- Ni2GeSi (space group Pmm2): DFT-LDA density of states within about 0.2 eV of the Fermi level 0.311 states/eV per atom, mean Fermi velocity 5.863 10⁵ m/s
- In2GaP3 (space group Cm): MACE-MPA-0 (machine-learned potential) (remark: without LO-TO splitting) highest zone-center phonon frequency 342 cm-1